{"compound": "Ca4GaP", "space_group": "P4/mmm, no. 123", "system": "neutral Ga-on-P antisite defect, simulation box of 24 atoms", "method": "BEEF-vdW", "density of states within about 0.4 eV of the Fermi level [states/eV per atom]": 0.643}